Calculated properties

At the r²SCAN level, a platinum(110) slab (I4/mmm, #139) (11.9 Å thick film) shows a mean distance to the nearest neighbour of 2.712 Å, a distance between the film's outermost nuclei of 9.510 Å and a shortest distance between two atoms of 2.711 Å.

At the r²SCAN level, a W2Ta3C5(010) slab (Immm, #71) (6.6 Å thick film) shows a mean distance to the nearest neighbour of 2.126 Å, a distance between the film's outermost nuclei of 4.611 Å and a shortest distance between two atoms of 1.995 Å.